DFT results

DFT (r2SCAN) gives Si_In at the P core of the 90° Shockley partial dislocation in indium(III) phosphide (InP) (space group No. 216) (Burgers vector 1/6⟨112⟩, line along ⟨110⟩, glide plane (111), core structure: glide set, with the double-period reconstruction, one defect per 16.7 Å of line) (remark: this method missed its lab check in Si; includes the potential of a charged line, which depends on the cell) a binding energy to the dislocation (positive if they attract, Fermi level 0.49 eV above the valence band) of 0.27 eV and a binding energy to the dislocation (positive if they attract, Fermi level 1.03 eV above the valence band) of 0.82 eV.
LAK on r²SCAN geometries predicts that a Ga atom (with a share of the trapped electrons; neighbours O at 1.83, 1.90 and 1.91 Å; nearest metal In at 2.64 Å; 2.0 Å from the defect) at an O vacancy (charge 0; the missing O was bonded to 3 In and 1 Ga; nearest metals In at 1.3 Å, Ga at 2.0 Å, In at 2.4 Å, In at 2.5 Å and Zn at 3.1 Å) in a-InGaZnO (In:Ga:Zn = 1:2:1) (remark: such values missed their lab check; a learned potential made the glass) has a quadrupole coupling C_Q of ⁷¹Ga of 19.3 MHz and a field-gradient asymmetry η of 0.26.
harmonic transition-state theory on RPBE//rev-vdW-DF2 gives the dissociation of adsorbed CH3C(CH)C(CH2)(CH3)O into adsorbed CH3C(C)C(CH2)(CH3)O and H on Ru(0001) a log10 of the forward rate constant in s⁻¹ (200 °C) of 12.9, a log10 of the forward rate constant in s⁻¹ (300 °C) of 13.0, a log10 of the forward rate constant in s⁻¹ (400 °C) of 13.1 and a log10 of the backward rate constant in s⁻¹ (300 °C, per site at unit coverages) of 7.5.
rev-vdW-DF2 gives the dissociation of adsorbed MoOF3 into adsorbed MoF3 and O on Mo(111) (remark: this method missed its lab check) an activation barrier from the adsorbed reactant of 0.69 eV.
RPBE on r²SCAN+rVV10 geometries gives one Mo atom on a free-standing octahedral (1T) PtS2 monolayer missing one S atom from the upper face and a nearest S atom from the lower face (remark: not checked against measurements; the empty opening is metastable; a trap on the path costs more to leave; assumes that the spin changes freely; leaving the opening costs more) a barrier to pass through the sheet from where it lands of 1.21 eV.
RPBE gives titanium mononitride (TiN) (space group No. 225) (constant hydrostatic P = 8 GPa, tension ∥ [100], other σij relaxed, σ and ε referenced to the state under P alone) (remark: not checked against measurements; in r2SCAN an instability sets in before the peak) an ideal tensile strength (first peak of the true stress) of 34.6 GPa and an engineering tensile strain at the peak stress of 15 %.
G₀W₀@r²SCAN + r²SCAN relaxation energies predicts that interstitial As in CaF2 (space group Fm-3m) (remark: a lower state may be missing; an unsure finite-size correction; the carriers may be the host's own; a charge may not be stable; the host's gap may be too narrow; not converged with the cell's size; not checked against measurements) has a transition level above valence band (+4/+3) of 0.79 eV.
r²SCAN+rVV10//rev-vdW-DF2 predicts that the reaction HBr* → Br* + H* on Si-terminated TiSi(210) (axes b < c < a) (remark: not checked against measurements) has a reaction energy (each species adsorbed separately) of -1.31 eV.
DFT (PBEsol) gives interstitial O in a stack of amorphous HfO2 between Pt(111) electrodes (1.9 Å from the electrode's outer plane at interface 2, 9.9×10¹³ per cm²) (remark: one site in one model) a number of Bader electrons that the electrode gains from the defect of -0.76 and a Bader charge of the O atom of -1.08 e.
optB88-vdW//rev-vdW-DF2 predicts that Co(PF3)3 on Al/Co-terminated CoAl(110) (remark: the same calculation in rev-vdW-DF2 missed its lab check; some starts fell apart, so it may be short-lived) has a formation energy (against Co(s), HF(g), PH3(g) and H2(g)) of -7.84 eV.
LAK on r²SCAN geometries predicts that an O atom (neighbours Ga at 1.84 Å (which has 4 O), Zn at 1.85 Å (4 O), Zn at 1.96 Å (4 O); H at 2.24 Å; 2.24 Å from the defect) at interstitial H (charge 0; as H on metal; nearest metals Zn at 1.7 Å, Zn at 1.7 Å, Ga at 3.0 Å, Zn at 3.3 Å and In at 3.4 Å) in InGaZnO4 in a low-density amorphous state at 5.53 g/cm³ (remark: a learned potential made the glass; the structure isn't a minimum in HSE06; this form is never the stable one in HSE06) has an isotropic ¹⁷O hyperfine coupling of -67.0 MHz, a principal ¹⁷O hyperfine value (smallest in size) of -44.0 MHz, a principal ¹⁷O hyperfine value (middle in size) of -45.0 MHz and a principal ¹⁷O hyperfine value (largest in size) of -113 MHz.
hybrid DFT (HSE06) gives layered Y-doped Pca2₁ ZrO2, Y on 12.5% of cation sites filling adjacent cation planes ⊥ b in turn, with compensating vacancies on 3.12% of O sites (mechanically free, Zr28Y4O62 cell, monodomain, long axis as 1, polarization as 3, sign of P taken from the fluorite reference) (remark: not checked against measurements; the polar phase is strongly distorted; functionals disagree widely) a piezoelectric constant e33 of -0.36 C/m².
DFT (r2SCAN) predicts that C on B's site in h-BN (space group P63/mmc) (at the measured lattice, charge +1) (remark: such values missed their lab check, which had only other elements) has an initial-state B 1s binding-energy shift from the perfect crystal (mean over 6 atoms 2.5 Å from the defect's centre) of 1.43 eV and an initial-state B 1s binding-energy shift from the perfect crystal (one atom 3.6 Å from the defect's centre) of 0.52 eV.
scalar-relativistic LDA gives a pair of neutral Br and Tl atoms in vacuum (most stable electronic state found, E = 0 for the dissociated atoms) (remark: not checked against measurements; lacks spin-orbit coupling, which matters here) an interaction energy (1.1 Å apart) of 152.4 eV, an interaction energy (1.2 Å apart) of 97.78 eV, an interaction energy (1.3 Å apart) of 63.18 eV, an interaction energy (1.4 Å apart) of 40.66 eV, an interaction energy (1.5 Å apart) of 25.70 eV and an interaction energy (1.6 Å apart) of 15.62 eV.
PBEsol ΔSCF on r²SCAN+rVV10 geometries gives a Hf atom (bonded to 4 O, and to O of the surface) of intact adsorbed Hf(OEt)4 on hydroxylated α-Al2O3(0001), with 15.3 bridging OH per nm² (coverage 0.73 per nm²) (remark: its lab check passed, but had no case like this; its calibration, in a metal, may not carry over; less sure for a transition metal in a compound) a core-level Hf 4f7/2 binding energy (from the vacuum level of the adsorbate-free surface, calibrated to one measured line) of 20.53 eV.
ωB97M-V//ωB97X-D3(BJ) gives the gas-phase dissociative ionization e⁻ + CH2FCH=CH2 → CHFCHCH2⁺ + H + 2 e⁻ (parent molecule: 3-fluoropropene) a thermochemical threshold energy at 0 K of 11.32 eV.
ωB97M-V/SMD//B3LYP-D4 gives the aqueous cleavage of the Al-O bond of AlF2(H2O)-OAl(OH)2(H2O) (a cluster model of Al2O3) by OH⁻ (3 further explicit waters, etchant at 1 mol/L, hydrolysis) (remark: this method missed its lab check; includes the metal's uptake of water; the metal may hold too few waters; forms with a further bridge, which can be much lower, were left out) a Gibbs energy of the reactant complex relative to the separated reactants (25 °C) of -60.3 kJ/mol, a Gibbs energy of the transition state relative to the separated reactants (Al-O breaks, 25 °C) of -41.7 kJ/mol and a Gibbs energy of the product complex relative to the separated reactants (25 °C) of -57.8 kJ/mol.
RPBE//rev-vdW-DF2 predicts that the (010) face of rhodium silicide (RhSi) (space group No. 62) (axes: 5.6 × 3.1 × 6.4 Å) (remark: not checked against measurements) has a work function of 4.64 eV.
RPBE-D3//r²SCAN+rVV10 gives CH3F on an amorphous SiO2 film surface with [OH] = 4.1 nm⁻² (adsorbed without dissociation, 0.69/nm²) (remark: the same calculation in r2SCAN+rVV10 missed its lab check; one small patch, and a learned potential made the glass; the surface is metastable, as it has a lower form) an adsorption energy (negative if bound) of -0.50 eV.
r²SCAN-D4//ωB97X-D3(BJ) gives the reactant-side complex (gas-phase oxidative addition, RhH(CO)3 + NH3 → RhH2(NH2)(CO)3) (S = 0) (remark: not checked against measurements) an enthalpy at 298 K relative to the separated reactants of -57.6 kJ/mol.
HSE06 on r²SCAN geometries gives a Zn atom (bonded to 4 O; 3.89 Å from the defect) at an O vacancy holding one H (charge -1; as H on metal; the missing O was bonded to 3 Ga; nearest metals Ga at 1.9 Å, Ga at 1.9 Å, Ga at 2.3 Å, Zn at 3.2 Å and Ga at 3.3 Å) in amorphous GaZnO_x (Ga/Zn = 2/1) (remark: such values missed their lab check; a learned potential made the glass; metals trap two of the electrons, and in HSE06 such forms are almost never as stable as charge +1) a quadrupole coupling C_Q of ⁶⁷Zn of 33.7 MHz.
hybrid DFT (HSE06) gives the polar Pca2₁ phase of Hf0.5Zr0.5O2 with 6.25 cat.% Gd and compensating vacancies on 1.56% of O sites (zero stress, one Hf15Zr15Gd2O63 special quasirandom structure (SQS)) (remark: not checked against measurements) a lattice constant a of 5.275 Å, a lattice constant b of 5.065 Å and a lattice constant c of 5.105 Å.
r²SCAN+rVV10 gives the reaction SiH4(g) → SiH3* + H* (dissociative adsorption) at the two atoms of one dimer (bare Ge and bare Ge) on clean Si0.5Ge0.5(001)-(2×1) at the in-plane lattice constant of Si (−2.0% strain) (2.36 nm² simulation cell) (remark: one random arrangement of the alloy) a zero-point correction to the activation barrier (from the adsorbed state) of -0.03 eV, a zero-point correction to the transition-state energy (relative to the separated reactants) of 0.00 eV, a zero-point correction to the adsorption energy before reaction of 0.03 eV and a zero-point correction to the reaction energy (from the separated reactants to the product) of 0.04 eV.
transition-state theory with Eckart tunneling on ωB97M-V//ωB97X-D3(BJ) predicts that the gas-phase reaction MoCl5 + cyclo[OSiH2OSiH2] → Mo(OSiH2OSiH2Cl)Cl4 (second reactant: a molecular model of a siloxane ring of two Si; surface modeled: silica) (remark: not checked against measurements; overstated, as the saddle lies below the reactants) has a log10 of the reaction probability per collision (100 °C, high-pressure limit) of -0.4, a log10 of the reaction probability per collision (200 °C, high-pressure limit) of -1.4, a log10 of the reaction probability per collision (300 °C, high-pressure limit) of -2.1 and a log10 of the reaction probability per collision (400 °C, high-pressure limit) of -2.6.